TlScS2 (P63/mmc) by r2SCAN => average QTAIM atomic volume of Tl 27.8 Å3, average QTAIM atomic volume of Sc 10.2 Å3, average QTAIM atomic volume of S 27.4 Å3
Sc3Mn4Ge4 (Immm) by r2SCAN => average QTAIM atomic volume of Sc 11.9 Å3, average QTAIM atomic volume of Mn 14.4 Å3, average QTAIM atomic volume of Ge 23.6 Å3
FeNi4Pt7 (P-1) by r2SCAN => average QTAIM atomic volume of Fe 9.5 Å3, average QTAIM atomic volume of Ni 10.3 Å3, average QTAIM atomic volume of Pt 16.3 Å3
Pd5Cu6Zn (Immm) by r2SCAN => average QTAIM atomic volume of Pd 15.7 Å3, average QTAIM atomic volume of Cu 11.3 Å3, average QTAIM atomic volume of Zn 11.5 Å3
Mn2OF3 (C2/m) by r²SCAN+U => average QTAIM atomic volume of Mn 9.0 Å3, average QTAIM atomic volume of O 14.5 Å3, average QTAIM atomic volume of F 13.3 Å3
Sc3ZrCo2 (Pmc21) by r2SCAN => average QTAIM atomic volume of Sc 12.5 Å3, average QTAIM atomic volume of Zr 17.8 Å3, average QTAIM atomic volume of Co 27.0 Å3
C28H28Br2N4O10Zn (P-1) by r²SCAN+rVV10 => average QTAIM atomic volume of N 13.4 Å3, average QTAIM atomic volume of H 5.0 Å3, average QTAIM atomic volume of Zn 8.9 Å3, average QTAIM atomic volume of C 9.5 Å3, average QTAIM atomic volume of O 16.5 Å3, average QTAIM atomic volume of Br 36.3 Å3
C11H12Cl2N2OS2 (P-1) by r²SCAN+rVV10 => average QTAIM atomic volume of C 9.4 Å3, average QTAIM atomic volume of H 6.4 Å3, average QTAIM atomic volume of O 17.1 Å3, average QTAIM atomic volume of N 11.9 Å3, average QTAIM atomic volume of S 23.3 Å3, average QTAIM atomic volume of Cl 31.0 Å3
La3Zn8Al3 (Immm) by r2SCAN => average QTAIM atomic volume of La 22.5 Å3, average QTAIM atomic volume of Zn 19.5 Å3, average QTAIM atomic volume of Al 17.7 Å3
Ba2Cu3VS6 (C2/c) by r2SCAN => average QTAIM atomic volume of Ba 27.4 Å3, average QTAIM atomic volume of Cu 12.8 Å3, average QTAIM atomic volume of V 9.3 Å3, average QTAIM atomic volume of S 26.9 Å3
La5GaBi2 (Pbam) by r²SCAN+rVV10 => average QTAIM atomic volume of La 28.5 Å3, average QTAIM atomic volume of Ga 36.7 Å3, average QTAIM atomic volume of Bi 44.1 Å3
Hf2TiNi2Pd2As4 (Pm) by r2SCAN => average QTAIM atomic volume of Hf 13.4 Å3, average QTAIM atomic volume of Ti 10.5 Å3, average QTAIM atomic volume of Ni 12.9 Å3, average QTAIM atomic volume of Pd 17.5 Å3, average QTAIM atomic volume of As 20.3 Å3
Ti3Ni2 (Pmmm) by r2SCAN => average QTAIM atomic volume of Ti 12.3 Å3, average QTAIM atomic volume of Ni 16.8 Å3
Ti2CrMn5B2 (P4/mbm) by r2SCAN => average QTAIM atomic volume of Ti 9.7 Å3, average QTAIM atomic volume of Cr 12.5 Å3, average QTAIM atomic volume of Mn 12.3 Å3, average QTAIM atomic volume of B 9.9 Å3
LaTiO2N (P1) by r2SCAN => average QTAIM atomic volume of La 17.7 Å3, average QTAIM atomic volume of Ti 6.9 Å3, average QTAIM atomic volume of O 12.1 Å3, average QTAIM atomic volume of N 12.8 Å3
BiS (Cm) by r²SCAN+rVV10 => average QTAIM atomic volume of Bi 27.2 Å3, average QTAIM atomic volume of S 27.7 Å3
Na2CaZnBi2 (Pmc21) by r²SCAN+rVV10 => average QTAIM atomic volume of Na 11.0 Å3, average QTAIM atomic volume of Ca 15.5 Å3, average QTAIM atomic volume of Zn 20.9 Å3, average QTAIM atomic volume of Bi 53.2 Å3
Tl5Br4Cl (Immm) by r²SCAN+rVV10 => average QTAIM atomic volume of Tl 32.7 Å3, average QTAIM atomic volume of Br 38.7 Å3, average QTAIM atomic volume of Cl 33.1 Å3
Ba2YCoO5 (P21/c) by r²SCAN+U => average QTAIM atomic volume of Ba 24.5 Å3, average QTAIM atomic volume of Y 12.2 Å3, average QTAIM atomic volume of Co 10.5 Å3, average QTAIM atomic volume of O 15.5 Å3
MoMn2Co (Fm-3m) by r2SCAN => average QTAIM atomic volume of Mo 15.5 Å3, average QTAIM atomic volume of Mn 11.3 Å3, average QTAIM atomic volume of Co 12.9 Å3
CaAg6F8 (R-3) by r2SCAN => average QTAIM atomic volume of Ag 18.0 Å3, average QTAIM atomic volume of Ca 11.3 Å3, average QTAIM atomic volume of F 12.4 Å3
Hf2Pd5Pt (Pbam) by r2SCAN => average QTAIM atomic volume of Hf 12.2 Å3, average QTAIM atomic volume of Pd 16.6 Å3, average QTAIM atomic volume of Pt 19.1 Å3
HfTiAu (P4/nmm) by r2SCAN => average QTAIM atomic volume of Hf 18.4 Å3, average QTAIM atomic volume of Ti 14.9 Å3, average QTAIM atomic volume of Au 22.8 Å3
LiVTe2 (C2/m) by r2SCAN => average QTAIM atomic volume of Li 4.0 Å3, average QTAIM atomic volume of V 12.3 Å3, average QTAIM atomic volume of Te 38.8 Å3
PbTiO3-type Bi2ZnVO6 by r²SCAN+U => average QTAIM atomic volume of Bi 18.9 Å3, average QTAIM atomic volume of Zn 10.1 Å3, average QTAIM atomic volume of V 7.7 Å3, average QTAIM atomic volume of O 13.0 Å3
Ga3O3N (R-3m) by r2SCAN => average QTAIM atomic volume of Ga 7.8 Å3, average QTAIM atomic volume of O 12.0 Å3, average QTAIM atomic volume of N 12.3 Å3
Ac2HgPuO8 (P2/m) by r2SCAN => average QTAIM atomic volume of Hg 23.8 Å3, average QTAIM atomic volume of Ac 22.3 Å3, average QTAIM atomic volume of Pu 12.6 Å3, average QTAIM atomic volume of O 14.6 Å3
V2CoNi6 (Fmmm) by r2SCAN => average QTAIM atomic volume of V 9.2 Å3, average QTAIM atomic volume of Co 11.1 Å3, average QTAIM atomic volume of Ni 11.5 Å3
Rb2Tl2PbCl6 (C2/m) by r²SCAN+rVV10 => average QTAIM atomic volume of Rb 27.9 Å3, average QTAIM atomic volume of Tl 33.0 Å3, average QTAIM atomic volume of Pb 24.3 Å3, average QTAIM atomic volume of Cl 35.0 Å3
Ti3Te4Se2 (P3m1) by r²SCAN+rVV10 => average QTAIM atomic volume of Ti 10.5 Å3, average QTAIM atomic volume of Te 35.0 Å3, average QTAIM atomic volume of Se 30.0 Å3
RaNb2Xe5F22 (Fmmm) by r2SCAN => average QTAIM atomic volume of Ra 26.2 Å3, average QTAIM atomic volume of Nb 8.5 Å3, average QTAIM atomic volume of Xe 34.5 Å3, average QTAIM atomic volume of F 16.4 Å3
SrMg5Ni2 (Immm) by r2SCAN => average QTAIM atomic volume of Sr 21.9 Å3, average QTAIM atomic volume of Mg 11.4 Å3, average QTAIM atomic volume of Ni 47.3 Å3